Calculated properties

DFT-r2SCAN run on BiSb6As (R3m) finished: density = 6.739 g/cm3, average distance from each atom to its closest neighbor = 2.845 Å, lattice parameter a = 8.608 Å, c = 11.69 Å, mean bond length at the Bi site for 6-fold coordination = 3.172 Å, mean bond length at the As site for 6-fold coordination = 3.185 Å
DFT-r2SCAN run on HfTaNbWSi2 (Cm) finished: density = 11.84 g/cm3, average distance from each atom to its closest neighbor = 2.603 Å, mean bond length at the Ta site for 15-fold coordination = 3.028 Å, mean bond length at the Nb site for 15-fold coordination = 3.027 Å